Simulation summary

| Formula | Symmetry | Case | Theory | Remark | Result | observed |
|---|---|---|---|---|---|---|
| orthorhombic ZnHgCd2Se4 | Amm2, no. 38 | - | GW (G₀W₀@r2SCAN) | - | calculated width of the largest electronic gap close to EF 0.734 eV; calculated gap between the highest occupied and lowest unoccupied levels 0.734 eV | - |
| La2PtPdAsP | Cm | - | DFT (r2SCAN) | - | volume 21.8 A^3/atom | - |
| tetragonal ZnPd6W | P4/mmm, no. 123 | neutral vacant W site, supercell size: 32 atoms | r2SCAN+D3(BJ)-ATM | - | electronic density of states near the Fermi level (within about 0.4 eV) 0.659 states/eV per atom | - |
| MgAg2Zn | Fm-3m | - | HSE12 | - | electronic density of states near the Fermi level (within about 0.4 eV) 0.217 states/eV per atom | - |
| monoclinic V2In2O7 | C2/m, no. 12 | (110) surface plane, 15.4 Å thin film | vdW-DF-cx | - | ionization potential (IP) 5.62 eV | - |
| BaPtIn2 | P21/m | - | DFT-PBEsol | - | electronic density of states near the Fermi level (within about 0.4 eV) 0.459 states/eV per atom | - |
| α-tellurium dioxide | P4_12_12, no. 92 | P-on-O substitution, x_P = 3.12% | DSH | doubtful | calculated width of the largest electronic gap close to EF 2.092 eV | undoped TeO2 (P41212): optical gap = 3.5 eV |
| trigonal Cu2NaKTe2 | P-3m1, no. 164 | (11-20) surface plane, 11.0 Å thin film | DFT (LDA) | - | electron affinity (EA) 3.18 eV | - |
| trigonal Zn2KRbP2 | P-3m1, no. 164 | (11-20) surface plane, 8.1 Å thin film | DFT (r2SCAN) | - | specific surface energy 0.52 J m-2 | - |
| tetragonal Cu3LiCl4 | I-42m, no. 121 | - | SOGGA | - | electron effective mass 0.31 m₀ | - |
| orthorhombic Ni2PtCo3Fe4 | Amm2, no. 38 | - | N12 | - | electronic density of states near the Fermi level (within about 0.4 eV) 1.161 states/eV per atom; spin polarisation near the Fermi level -28.37 %; maximum local spin moment 2.603 μ_B | - |
| trigonal Bi2Sn2KRb | P3m1, no. 156 | neutral vacant Sn site (site 1 of 2), 24-atom supercell, elemental reference states | hybrid DFT (HSE06) | doubtful: it includes the strain energy of another functional's geometry | E_f 1.49 eV | - |